compound, case, theory, remark, result
FSG (SiOF) with 7 at.% F (modeled as Si36F8O68), "reaction Si-O + HCl → Si-Cl + H-O of one molecule with one Si-O bond, lowest among the bonds of this kind examined", r2SCAN+rVV10, this method missed its lab check on reaction energies; the glass is a bond-switching model, reaction energy relative to the gas-phase molecule and the pristine glass (negative = exothermic) -0.24 eV
clean (111) surface of Rh, "reaction AlHMe2 → AlMe2* + H* (dissociative adsorption), in-plane supercell area 0.99 nm²", RPBE//r2SCAN+rVV10, not checked against measurements; its electronic state is in doubt; r2SCAN+rVV10's magnetism here may be an artefact, "reaction energy at the most stable site found, from separated reactants to product -2.03 eV"
amorphous SiO2 surface with an OH density of 4.1 nm⁻², "reaction [C2H3O2]* + Ru(EtCp)(NC4H4) → EtCp* + [C2H3O2]Ru(NC4H4) (Ru(EtCp)(NC4H4) = (ethylcyclopentadienyl)(pyrrolyl)ruthenium) at a full inhibitor layer of acetic acid (bound by AcOH + OH* → C2H3O2* + H2O; 3.4 per nm²), in-plane cell area 1.45 nm²", HSE06-D3(BJ)//r2SCAN+rVV10, not checked against measurements; one patch of a glass that a learned potential made; the slab has a lower form, ΔE_rxn (separated reactants → separated products) 2.68 eV
a-Si3N4 with an areal density of 4.3 per nm² for NH2 and 4.3 per nm² for NH, "reaction N-H* + Ru(EtCp)2 → N-Ru(EtCp)* + EtCpH (Ru(EtCp)2 = bis(ethylcyclopentadienyl)ruthenium) at a full inhibitor layer of butylamine (bound by BuNH2 → C4H11N*; 1.7 per nm²), in-plane cell area 1.16 nm²", rev-vdW-DF2//r2SCAN+rVV10, not checked against measurements; its edge-sharing tetrahedra may be unusually reactive; one patch of a glass that a learned potential made; the slab has a lower form, "reaction energy to the adsorbed products, relative to the separated reactants 0.95 eV; ΔE_rxn (separated reactants → separated products) 1.86 eV"
the reaction AlH(CH3)2* + ScI3* → AlH(CH3)2I* + ScI2* on Al/Sc-terminated Al3Sc(111), -, rev-vdW-DF2, this method puts whole depositions too far uphill, ΔE_rxn (species adsorbed separately) 0.94 eV
amorphous Si40O40N18C10H14 cell representing SiOCN with 11 at.% H, "reaction Si-N + HF → Si-F + H-N of one molecule with one Si-N bond, lowest among the bonds of this kind examined", PBE0-D3(BJ) on r2SCAN+rVV10 geometries, the same calculation in r2SCAN+rVV10 missed its lab check on reaction energies; the glass is a bond-switching model, reaction energy relative to the gas-phase molecule and the pristine glass (negative = exothermic) -1.58 eV
the reaction Ru(CH2CHCH2)2* → Ru(CH2CHCH2)(CH2CHCH)* + H* on Ru(0001), -, rev-vdW-DF2, this method puts whole depositions too far uphill, ΔE_rxn (species adsorbed separately) -0.57 eV
amorphous WO3 with 4.1 OH/nm² (model of the native oxide on W), "reaction Hf(OtBu)4 → Hf(OtBu)3* + OtBu* (Hf(OtBu)4 = tetrakis(tert-butoxo)hafnium), in-plane cell area 1.46 nm²", optB88-vdW//r2SCAN+rVV10, not checked against measurements; one patch of a glass that a learned potential made, "reaction energy to the adsorbed products, relative to the separated reactants -1.94 eV"
"loss of one H atom from adsorbed CH3CH2CH2CH to the Al/Rh-terminated RhAl(110) surface, leaving CH3CH2CH2C* and H*", -, optB88-vdW//rev-vdW-DF2, not checked against measurements, ΔE_rxn (species adsorbed separately) -0.06 eV
elementary step cyclo[C(CH2CH3)(O)CCHCHCHCH]* → cyclo[C(CH2CH3)(O)CCCHCHCH]* + H* on the Mo(321) surface, -, rev-vdW-DF2, not checked against measurements, ΔE_rxn (species adsorbed separately) -0.73 eV
Cl-covered Nb(110) (4.9 Cl atoms per nm² on the terrace), "etch step *NbOCl2 + *Cl → NbOCl3(g) (the Nb is an adatom, and takes Cl from the terrace), 1.23 nm² slab cell", RPBE//r2SCAN+rVV10, not checked against measurements; the initial surface has a lower form, "energy change of reaction through to fully separated products 2.02 eV; reaction energy to the adsorbed products, before desorption -0.09 eV"
"loss of one H atom from adsorbed CH2NH to the Ni/Si-terminated NiSi(111) surface, leaving CHNH* and H*", -, rev-vdW-DF2, not checked against measurements, ΔE_rxn (species adsorbed separately) 0.11 eV
bare Al(111), "reaction MoCl4* → MoCl3* + Cl* (further dissociation; following MoCl5 → MoCl4* + Cl*; the grafted Mo is bonded to four Al of the surface), 1.10 nm² cell", r2SCAN+rVV10, not checked against measurements; other bonds change too, reaction energy (ΔE_rxn) 0.75 eV
hydrogenated amorphous silicon carbonitride (SiCN:H) with 39% H (modelled as Si36N22C28H54), "reaction Si-N + CH3OH → Si-OCH3 + H-N of one molecule with one Si-N bond, at one 1.75 Å bond picked for a low transition state, with the attacked Si bonded to 1 H and 3 N, and the leaving N to 3 Si at angles of 113° and 122° to the bond", rev-vdW-DF2 on r2SCAN+rVV10 geometries, the same calculation in r2SCAN+rVV10 missed its lab check on reaction energies; the glass is a bond-switching model, reaction energy relative to the gas-phase molecule and the pristine glass (negative = exothermic) -0.16 eV
the reaction CH3* → CH2* + H* on Al-terminated RuAl(100) precovered with 7.4 CH3 per nm², 1.07 nm² cell, rev-vdW-DF2, "not checked against measurements; the layer rearranges into a higher form than its reference, and a lower one may exist", ΔE_rxn (species adsorbed separately) 0.42 eV
Hf–H bond cleavage HfH* → Hf* + H* on the Hf/N-terminated (100) face of HfN, -, rev-vdW-DF2, this method puts whole depositions too far uphill; the program warned about an electronic state, ΔE_rxn (species adsorbed separately) 0.68 eV
Al(N(CH3)2)Cl2* → AlCl2* + N(CH3)2* on the Al-terminated Al3Ti(110) surface, -, optB88-vdW//rev-vdW-DF2, this method puts whole depositions too far uphill, ΔE_rxn (species adsorbed separately) 0.36 eV
the reaction Ir(cod)(Cp)* → Ir(cod)* + (Cp)* on Ir(211), "cod: 1,5-cyclooctadiene", rev-vdW-DF2, this method puts whole depositions too far uphill, ΔE_rxn (species adsorbed separately) -3.70 eV
amorphous HfO2 surface with an OH density of 6.7 nm⁻², "reaction [C4H9S]* + Hf(NMe2)4 → NMe2* + [C4H9S]Hf(NMe2)3 (Hf(NMe2)4 = tetrakis(dimethylamido)hafnium) at a full inhibitor layer of butanethiol (bound by BuSH + OH* → C4H9S* + H2O; 3.3 per nm²), less one molecule per cell,, in-plane cell area 1.19 nm²", HSE06-D3(BJ)//r2SCAN+rVV10, not checked against measurements; in the adsorbed product the ligand only bridges to the surface; one patch of a glass that a learned potential made, "reaction energy to the adsorbed products, relative to the separated reactants -1.25 eV"
amorphous phase of SnO2, "reaction Sn-O + HF → Sn-F + H-O of one molecule with one Sn-O bond, mean of representative bonds, n = 3", r2SCAN+rVV10, this method missed its lab check on reaction energies; a learned potential made the glass; the search is unsure in glasses with a metal; many such bonds gave no path; at some sites the attacked bond doesn't fully break, reaction energy relative to the gas-phase molecule and the pristine glass (negative = exothermic) 0.21 eV
amorphous Si28B24N54C8H10 cell representing SiBCN with 8 at.% H, "reaction B-C + HF → B-F + H-C of one molecule with one B-C bond, for cleavage of one typical 1.61 Å bond between the attacked B center with 2 N and 1 C ligands and a leaving C shared by 1 B and 3 Si at 102, 110 and 132 degrees to that bond", r2SCAN on r2SCAN+rVV10 geometries, the same calculation in r2SCAN+rVV10 missed its lab check on reaction energies; the glass is a bond-switching model; this glass's gap and easiest reactions may be those of defects, reaction energy relative to the gas-phase molecule and the pristine glass (negative = exothermic) -0.97 eV
amorphous InGaZnO4 surface with an OH density of 6.9 nm⁻², "reaction O-H* + HfCl4 → O-HfCl3* + HCl (first ligand exchange), in-plane supercell area 1.16 nm²", RPBE//r2SCAN+rVV10, not checked against measurements; one patch of a glass that a learned potential made, ΔE_rxn from the separated reactants to the separated products -0.12 eV; reaction energy excluding product desorption (separated reactants to adsorbed products) -0.16 eV; desorption energy of the gaseous product 0.04 eV
hydrogen-passivated silicon (001) 2×1 surface having SB steps with rebonded edge atoms, "reaction H* + H* → H2(g) (recombinative desorption) at the two atoms of the upper terrace's last dimer (Ge-H and Ge-H), in-plane supercell area 4.73 nm²", rev-vdW-DF2//r2SCAN+rVV10, not checked against measurements, "net reaction energy to the desorbed, separated products 1.11 eV; reaction energy to the adsorbed products, before desorption 1.05 eV; desorption energy of the gaseous product 0.06 eV"
amorphous Al2O3 surface with an OH density of 7.2 nm⁻², "reaction CH3O3S* + H2 → MeSO3H + H* at a full inhibitor layer of methanesulfonic acid (bound by MeSO3H + OH* → CH3SO3* + H2O; 3.6 per nm²), in-plane cell area 1.11 nm²", HSE06-D3(BJ)//r2SCAN+rVV10, r2SCAN+rVV10 missed its lab check on layers' densities and losses; one patch of a glass that a learned potential made; the reference surface relaxed to a lower form; the slab has a lower form, "reaction energy to the adsorbed products, relative to the separated reactants 1.41 eV; ΔE_rxn (separated reactants → separated products) 2.75 eV; desorption energy of the gaseous by-product 1.33 eV"